Simulation summary

Q: What does TASK give for a single O vacancy near where Al2O3 meets the In-terminated (001) face of InAs (3.2 Å into the amorphous Al2O3 from interface 2, the lower cation-terminated (001) face of InAs against Al2O3, at a site bonded to 3 Al) (remark: one site in one model; a metastable level in HSE06; a nearby site is lower; a lower state of another sort isn't counted; the same calculation in HSE06 missed its lab check)?
A: The ε(+1/0) − E_VBM, InAs is 0.49 eV.